Calculated properties

beta-Si3N4, H–C defect pair (H_{i}–C_{Si}), charge 0, spin 1/2, about Cs symmetry, nucleus: H with 1 N at 1.00 Å, part of the defect, 1.88 Å from the atom with the most spin by DD-PBE0 on HSE06 geometries (remark: this charge is never the stable one) => isotropic ¹H hyperfine coupling a 0.53 MHz, axial ¹H hyperfine coupling b (A∥ = a + 2b) 8.32 MHz, net spin on the atom (in its Voronoi cell) 0.016 electrons
alpha-quartz SiO2 [P3221], P on Si's site next to interstitial H, charge +1, spin 1/2, about C1 symmetry, nucleus: H with 1 O at 0.96 Å, part of the defect, 3.22 Å from the atom with the most spin by PBEsol on HSE06 geometries (remark: this charge is never the stable one) => isotropic ¹H hyperfine coupling a -0.04 MHz, axial ¹H hyperfine coupling b (A∥ = a + 2b) 1.30 MHz, net spin on the atom (in its Voronoi cell) 0.001 electrons
hexagonal GaN, H–vacancy defect pair (H_{i}–v_{Ga}), charge -1, spin 1/2, about C1 symmetry, nucleus: H with 1 N at 1.03 Å, part of the defect, 2.76 Å from the atom with the most spin by r2SCAN on HSE06 geometries => isotropic ¹H hyperfine coupling a 0.52 MHz, axial ¹H hyperfine coupling b (A∥ = a + 2b) 3.24 MHz, net spin on the atom (in its Voronoi cell) 0.003 electrons
monoclinic HfO2, H–H defect pair (H_{i}–H_{i}), charge -1, spin 1/2, about Ci symmetry, nucleus: H with 1 H at 0.84 Å and 2 Hf at 2.05 to 2.48 Å, part of the defect and with the most spin, mean of 2 alike by r2SCAN on HSE06 geometries (remark: this charge is never the stable one) => isotropic ¹H hyperfine coupling a 142 MHz, axial ¹H hyperfine coupling b (A∥ = a + 2b) 14.2 MHz, net spin on the atom (in its Voronoi cell) 0.201 electrons
4H-SiC [P63mc], interstitial H next to interstitial H, 4H polytype, charge -1, spin 1/2, about C1 symmetry, nucleus: H with 4 Si at 1.79 to 1.83 Å, part of the defect, 3.81 Å from the atom with the most spin by DD-PBE0 on HSE06 geometries (remark: this charge is never the stable one) => isotropic ¹H hyperfine coupling a 23.6 MHz, axial ¹H hyperfine coupling b (A∥ = a + 2b) 1.08 MHz, net spin on the atom (in its Voronoi cell) 0.011 electrons
Si2N2O [Cmc21], H–H defect pair (H_{i}–H_{i}), charge +1, spin 1/2, about C1 symmetry, nucleus: H with 1 N at 1.06 Å, part of the defect, 1.52 Å from the atom with the most spin by DD-PBE0 on HSE06 geometries (remark: this charge is never the stable one) => isotropic ¹H hyperfine coupling a -31.2 MHz, axial ¹H hyperfine coupling b (A∥ = a + 2b) 27.8 MHz, net spin on the atom (in its Voronoi cell) 0.051 electrons
baddeleyite (ZrO2), H–F defect pair (H_{i}–F_{i}), charge +1, spin 1/2, about C1 symmetry, nucleus: H with 1 O at 0.97 Å and 1 Zr at 2.42 Å, part of the defect, 4.41 Å from the atom with the most spin by r2SCAN on HSE06 geometries => isotropic ¹H hyperfine coupling a 0.11 MHz, axial ¹H hyperfine coupling b (A∥ = a + 2b) 0.80 MHz, net spin on the atom (in its Voronoi cell) 0.000 electrons
α-Al2O3, H–vacancy defect pair (H_{i}–v_{O}), charge 0, spin 1/2, about C1 symmetry, nucleus: H with 2 Al at 1.65 to 1.81 Å, part of the defect, 2.26 Å from the atom with the most spin by PBEsol on HSE06 geometries (remark: this charge is never the stable one) => isotropic ¹H hyperfine coupling a 63.4 MHz, axial ¹H hyperfine coupling b (A∥ = a + 2b) 18.5 MHz, net spin on the atom (in its Voronoi cell) 0.222 electrons